First-principles data

Compound & Symmetry & System & Theory & Remark & Mg–Ge interatomic distance (3 closest Ge neighbours) [angstrom] & Radial force constant k_r between Mg and each of its 3 nearest Ge neighbours [eV/Å²] & Mg–Ge distance (4th nearest Ge atom) [angstrom] & Mg–Ge stretching force constant for the 4th nearest Ge atom [eV/Å²] \\
\hline
zinc-blende GeSi & F-43m & Mg on Si's site, ordered model, neutral, 2 unpaired electrons & DFT (PBEsol) & rough, as its electronic state depends on the k-points & 2.55 & 4.6 & 2.56 & 5.0 \\